DFT results

compound  symmetry  system  method  result  experimental value
KCuU2V2O12  Pc, #7  -  r2SCAN  shear modulus 20 GPa; elastic modulus (E) 52 GPa  -
TaNb2Au2C2  R-3m, #166  -  r2SCAN  density 12.93 g cm⁻³; energy relative to the most stable decomposition products 19 meV/atom; cohesive energy 6.60 eV per atom; N(EF) 0.41 per eV per atom  -
CsSr6Nb16O32  Pmm2, #25  -  r2SCAN  net magnetic moment μ 0.00 μ_B/atom  -
SrSc2Se4  P2/m, #10  no spin  HSEsol  V/N 26.4 Å3/atom  -
LiAgGa2O4  P6_3/mmc, #194  -  HSE06  calculated minimum vertical gap between the valence and conduction bands 4.19 eV; calculated Eg (with SOC) 2.98 eV  -
ordered CoSb1.5As1.5  R-3, #148  -  r2SCAN+rVV10  V/N 19.9 Å3/atom  -
bct indium  -  (001)-oriented surface  r2SCAN  surface energy σ 0.35 J/m^2  In (I4/mmm): mean surface energy = 0.63 J/m² (generally measured just below melting point)
HfGe8Si3Se24  P1, #1  (100)-oriented surface, slab: large  the study of adsorption in HSE06+D4 (starting from r2SCAN+rVV10's structures)  adsorption energy E_ads of CO calculated using HSE06 with the D4 dispersion correction -0.80 eV  -
Bi3PtGe2O11  Pc, #7  neutral O vacancy (V_{O}), O-rich  r2SCAN  E_form 0.56 eV  -
NaZr3Nb6N6S6  P-31m, #162  -  r2SCAN  shear modulus 46 GPa; elastic modulus (E) 116 GPa  -
Li2ScO2F  P-3m1, #164  -  r2SCAN  net magnetic moment μ 0.00 μ_B/atom  -
wurtzite GaAs  P63mc  -  derived from HSE06, and from the study of doping limits (r2SCAN, against HSE06's band edges)  energy difference between the n-type and p-type doping limits 2.58 eV  -